surface decomposition of AlH2(CH2CHCH2)* to AlH(CH2CHCH2)* + H* on the Al termination of Ni2Al3(10-11) | r2SCAN+rVV10//rev-vdW-DF2 (remark: the same calculation in rev-vdW-DF2 missed its lab check; the barrier may be too low, as DFT didn't follow the whole path) | forward activation barrier from the adsorbed reactant 0.71 eV | transition-state energy referenced to the vapour-phase reactant -2.20 eV
titanium aluminide (P4/mmm), isolated [100] nanowire with a diameter of 1.28 nm, made, indices of the four-atom cell, 32 atoms per repeat, as Al16Ti16 | RPBE on rescaled r2SCAN geometries | g(EF), electronic density of states per atom at the Fermi level 0.819 states/(eV atom)